Computed values

compound  space group  case  theory  average nearest-neighbor distance [Å]  average nearest-neighbor distance at the 5-coordinate Al site [Å]
BaAgAl6  P4/mmm  on the lattice of BaAgZn6  r2SCAN  2.716  2.648